With PBE+D3, we obtain for Ge3Si3N8 (Pm) (-2% biaxial strain in the (010) plane) an average electron effective mass of 0.49 m_0.

Calculations on YLaAl2O6 (P-3m1) with revTPSS yield an average electron effective mass of 0.38 m_0.

With DFT (PBEsol), we obtain for SrTiGeO5 (P21/c) (biaxial ε∥ = -2.4%, (001) plane) an average electron effective mass of 1.03 m_0.

Calculations on TlO4Cl (F-43m) (biaxial ε∥ = -1.5%, (001) plane) with DFT (PBE) yield an average electron effective mass of 0.80 m_0.

Calculations on TlPbI2Br (P4/mmm) with DFT-LDA yield an average electron effective mass of 0.12 m_0.

With DFT (PBE), we obtain for Zr3GeO8 (Immm) an average electron effective mass of 0.66 m_0.

With DFT (PBEsol), we obtain for a sheet of Bi2SeTe2 an average electron effective mass of 0.09 m_0.

Calculations on LaYSc2O6 (Cm) (+2.25% uniaxial strain along [100], other dimensions held) with DFT-LDA yield an average electron effective mass of 1.42 m_0.